Re at the Σ11 (113)[1-10] symmetric tilt grain boundary in fcc Cu, one solute atom per 0.85 nm² by DFT-r2SCAN (remark: not checked against measurements) → FS segregation energy with the solute in its most stable site on either fracture surface, substitutional site in bulk Cu as zero (negative = bound) -0.14 eV